Task: estimate the RPBE//r²SCAN+rVV10 result for initially bare Mo(100), after adsorbing 2.5 H per nm² (0.79 nm² cell) (remark: r2SCAN+rVV10 missed its lab check on level shifts; r2SCAN+rVV10's magnetism here may be an artefact).
Answer: Φ 4.19 eV and work-function difference, modified minus unmodified surface 0.29 eV